W4Ti in R-3m was studied in DFT (PBEsol), where its mass density equals 16.70 g/cc, its mean nearest-neighbour (NN) spacing equals 2.707 angstrom, its unit-cell parameter a equals 4.442 angstrom, its c-axis lattice parameter equals 13.68 angstrom and its mean bond length between the Ti site and its 8 nearest neighbours equals 2.740 angstrom. Al4 Ga3 N8 Y1 in Cm was studied in DFT (r2SCAN), where its mass density equals 4.612 g/cc, its mean nearest-neighbour (NN) spacing equals 1.918 angstrom, its unit-cell parameter a equals 21.45 angstrom, its b lattice parameter equals 3.212 angstrom, its c-axis lattice parameter equals 5.609 angstrom and its conventional unit cell angle β equals 105.1 °. Zr2SiAs in Pmn21 was studied in DFT (PBEsol), where its mass density equals 6.633 g/cc, its mean nearest-neighbour (NN) spacing equals 2.657 angstrom, its unit-cell parameter a equals 3.983 angstrom, its b lattice parameter equals 6.854 angstrom, its c-axis lattice parameter equals 5.236 angstrom and its mean bond length between the As site and its 9 nearest neighbours equals 2.746 angstrom. Within DFT (PBEsol), Ag1 Cs2 I6 Lu1 in Fm-3m is found to have a mass density of 5.324 g/cc, a mean nearest-neighbour (NN) spacing of 3.182 angstrom, a unit-cell parameter a of 11.78 angstrom and a mean bond length between the Cs site and its 12 nearest neighbours of 4.165 angstrom. Within DFT (PBE), Heusler TiCo2Mn is found to have a mass density of 7.352 g/cc, a mean nearest-neighbour (NN) spacing of 2.530 angstrom, a unit-cell parameter a of 5.842 angstrom and a mean bond length between the Mn site and its 8 nearest neighbours of 2.530 angstrom. S5 Sb1 Ta1 in I4mm was studied in DFT (PBE), where its mass density equals 2.925 g/cc, its mean nearest-neighbour (NN) spacing equals 2.372 angstrom, its unit-cell parameter a equals 6.151 angstrom, its c-axis lattice parameter equals 13.90 angstrom and its mean bond length between the S site and its 2 nearest neighbours equals 2.597 angstrom. silver in I4/mmm was studied in DFT (PBE), where its mass density equals 9.959 g/cc, its mean nearest-neighbour (NN) spacing equals 2.863 angstrom, its unit-cell parameter a equals 3.394 angstrom, its c-axis lattice parameter equals 3.123 angstrom and its smallest separation between any silver atom and another atom equals 2.863 angstrom. As measured, Ag (Fm-3m) has a density of 10.5 g/cm³ (pure). CdPtGe2O4 in Cm was studied in rev-vdW-DF2, where its mass density equals 8.008 g/cc, its mean nearest-neighbour (NN) spacing equals 1.971 angstrom, its unit-cell parameter a equals 5.136 angstrom, its b lattice parameter equals 4.245 angstrom, its c-axis lattice parameter equals 9.832 angstrom and its conventional unit cell angle β equals 90.71 °. ordered Sn1.5Ge0.5C in P3m1 was studied in DFT (PBEsol), where its mass density equals 6.476 g/cc, its mean nearest-neighbour (NN) spacing equals 2.324 angstrom, its unit-cell parameter a equals 3.534 angstrom, its c-axis lattice parameter equals 21.47 angstrom and its mean radius of the first coordination shell around the tin site equals 2.328 angstrom. Within DFT (PBEsol), Cr1 Ge1 Se1 Te1 in R3m is found to have a mass density of 6.358 g/cc, a mean nearest-neighbour (NN) spacing of 2.722 angstrom, a unit-cell parameter a of 3.942 angstrom, a c-axis lattice parameter of 19.28 angstrom and a mean bond length between the Cr site and its 3 nearest neighbours of 2.636 angstrom. Within DFT (PBEsol), yttrium oxyselenide in P-3m1 is found to have a mass density of 5.686 g/cc, a mean nearest-neighbour (NN) spacing of 2.399 angstrom, a unit-cell parameter a of 3.798 angstrom, a c-axis lattice parameter of 6.749 angstrom and a mean bond length between the Y site and its 4 nearest neighbours of 2.264 angstrom. Within DFT (r2SCAN), Cd1 Hg3 S6 Zn2 in P3m1 is found to have a mass density of 6.045 g/cc, a mean nearest-neighbour (NN) spacing of 2.444 angstrom, a unit-cell parameter a of 4.041 angstrom, a c-axis lattice parameter of 20.15 angstrom and a mean bond length between the S site and its 4 nearest neighbours of 2.493 angstrom.